GGA-PBE predicts that Heusler VFe2Si has a density ρ of 7.09 g cm⁻³, an energy relative to competing phases of -93 meV atom⁻¹, an E_coh per atom of 5.43 eV/atom and an electronic DOS g(EF) of 0.61 per eV per atom.
r²SCAN gives Na4Ni3FeO8 [C2/m] a density ρ of 4.71 g cm⁻³, an energy relative to competing phases of 24 meV atom⁻¹ and an E_coh per atom of 4.33 eV/atom.
r²SCAN predicts that NbTiS2 [Pmm2] (nonmagnetic calculation) has a density ρ of 5.59 g cm⁻³, an E_coh per atom of 5.63 eV/atom and an electronic DOS g(EF) of 0.56 per eV per atom.
r2SCAN+rVV10 gives AgThLiP2 [P3m1] a density ρ of 6.63 g cm⁻³, an energy relative to competing phases of -4 meV atom⁻¹ and an E_coh per atom of 4.67 eV/atom.
GGA-PBE predicts that RbLaC2O6 [Pmc21] has a density ρ of 3.78 g cm⁻³, an energy relative to competing phases of 15 meV atom⁻¹ and an E_coh per atom of 6.09 eV/atom.
r2SCAN+rVV10 predicts that NbTe2I2 [C2/m] has a density ρ of 6.04 g cm⁻³, an energy relative to competing phases of 22 meV atom⁻¹ and an E_coh per atom of 3.41 eV/atom.
GGA-PBE predicts that CrAgNaO4 [I-4] has a density ρ of 3.27 g cm⁻³ and an E_coh per atom of 4.39 eV/atom.
r²SCAN gives PtHf3 [Pm-3n] a density ρ of 15.59 g cm⁻³, an energy relative to competing phases of 75 meV atom⁻¹, an E_coh per atom of 6.75 eV/atom and an electronic DOS g(EF) of 1.16 per eV per atom.